| compound | method | remark | reaction energy with each species adsorbed separately [eV] |
|---|---|---|---|
| CHOH* dissociation to HCO* + H* over ε-TaN(10-11) with N termination | r2SCAN+rVV10//rev-vdW-DF2 | not checked against measurements | -2.16 |
| cyclo[C(CH2CH3)(SiI)CHCHCHCH]* + * → cyclo[C(CH2CH3)(Si)CHCHCHCH]* + I* on CoSi2(110) (Co/Si-terminated) | optB88-vdW//rev-vdW-DF2 | not checked against measurements | -0.09 |
| the reaction Zr(N(CH3)2)2* → Zr(CH3NCH2)(N(CH3)2)* + H* on Al-terminated D023-ZrAl3(110) | RPBE//rev-vdW-DF2 | this method puts whole depositions too far uphill | 0.16 |
| *CH2CHNCH2 → *CH2CHNCH + *H on NiAl(100) (Al-terminated) | RPBE//rev-vdW-DF2 | not checked against measurements | 0.46 |